DFT results

compound  symmetry  system  functional  remark  result
ZrPtSi  Pnma  r2SCAN structure, axes b < a < c  r2SCAN+SOC  its Fermi surface is small, so slight doping could change this greatly  specific Sharvin conductance, (001) plane 0.0446 ×10¹⁵ S/m²; specific Sharvin conductance, (100) plane 0.0413 ×10¹⁵ S/m²; specific Sharvin conductance, (010) plane 0.0591 ×10¹⁵ S/m²; specific Sharvin conductance, (110) plane 0.0564 ×10¹⁵ S/m²; specific Sharvin conductance, (101) plane 0.0431 ×10¹⁵ S/m²; specific Sharvin conductance, (011) plane 0.0565 ×10¹⁵ S/m²
LaRu2Ge2  I4/mmm  after r2SCAN structural relaxation  r2SCAN meta-GGA  -  specific Sharvin conductance, (001) plane 0.586 ×10¹⁵ S/m²; specific Sharvin conductance, (100) plane 0.321 ×10¹⁵ S/m²; specific Sharvin conductance, (110) plane 0.343 ×10¹⁵ S/m²; specific Sharvin conductance, (101) plane 0.381 ×10¹⁵ S/m²; specific Sharvin conductance, (111) plane 0.352 ×10¹⁵ S/m²
beta-CuSe  -  relaxed using the r2SCAN functional, a the shortest axis and c the longest  LAK  -  specific Sharvin conductance, (001) plane 0.129 ×10¹⁵ S/m²; specific Sharvin conductance, (100) plane 0.398 ×10¹⁵ S/m²; specific Sharvin conductance, (010) plane 0.368 ×10¹⁵ S/m²; specific Sharvin conductance, (110) plane 0.383 ×10¹⁵ S/m²; specific Sharvin conductance, (101) plane 0.389 ×10¹⁵ S/m²; specific Sharvin conductance, (011) plane 0.343 ×10¹⁵ S/m²
LiRuGa2  Fm-3m  after r2SCAN structural relaxation  DFT (PBEsol)  -  specific Sharvin conductance, (001) plane 0.871 ×10¹⁵ S/m²; specific Sharvin conductance, (110) plane 0.864 ×10¹⁵ S/m²; specific Sharvin conductance, (111) plane 0.858 ×10¹⁵ S/m²